First-principles data

According to r2SCAN+D3(BJ), C<sub>5</sub>H<sub>4</sub>F<sub>2</sub>OS<sub>2</sub> (space group C2/c) (+1.5% biaxial strain in the (100) plane) (remark: doubtful) has a hole effective mass m<sub>h</sub>* harmonically averaged over directions of 3.671 m_0.
At the LDA level, Al<sub>4</sub>B<sub>2</sub>N<sub>4</sub>AsP (space group Cm) (on the lattice of Ga4B2N4AsP) shows a hole effective mass m<sub>h</sub>* harmonically averaged over directions of 0.437 m_0.
At the WC level, Zr3GeO8 (space group I-42m) (at 1.5 GPa) shows a hole effective mass m<sub>h</sub>* harmonically averaged over directions of 1.899 m_0.
At the PBEsol level, LiCaLuF6 (space group P3) (+0.8% uniaxial strain along [1-100]) (remark: doubtful) shows a hole effective mass m<sub>h</sub>* harmonically averaged over directions of 9.163 m_0.
According to LDA, Mo<sub>4</sub>Te<sub>7</sub>Se (space group Cm) (-2.4% biaxial strain in the (100) plane) has a hole effective mass m<sub>h</sub>* harmonically averaged over directions of 0.865 m_0.
According to HSE06+D3, CSe (space group Pnma) (at 1 GPa) has a hole effective mass m<sub>h</sub>* harmonically averaged over directions of 2.267 m_0.
At the r2SCAN+D3(BJ) level, C<sub>4</sub>H<sub>6</sub> (space group C2/m) (remark: doubtful) shows a hole effective mass m<sub>h</sub>* harmonically averaged over directions of 1.335 m_0.
At the r2SCAN+D3(BJ) level, C4H4I2HgN2 (space group C2/c) (on the lattice of C4H4Br2HgN2) shows a hole effective mass m<sub>h</sub>* harmonically averaged over directions of 0.447 m_0.